First-principles data

CdSe₄SnSr in Ama2, orthorhombic / HSE06 hybrid DFT / calculated band gap E_g 2.52 eV [expt.: CdSe4SnSr (orthorhombic): band gap 1.54 eV]
O₈S₃ in P1, triclinic / r²SCAN+rVV10 / calculated band gap E_g 5.20 eV
K3Na2InO4 in P21/c / r2SCAN meta-GGA / calculated band gap E_g 2.41 eV
LiMgPtSb in F4̄3m, cubic / r2SCAN meta-GGA / calculated band gap E_g 0.00 eV